Simulation summary

| Crystal | Symmetry | System | Method | γ_surf [J m-2] |
|---|---|---|---|---|
| Mg3PtO2(BO3)2 | C2/m | (100) slab, outermost layer O, subsurface Mg, O and B | r2SCAN | 0.67 |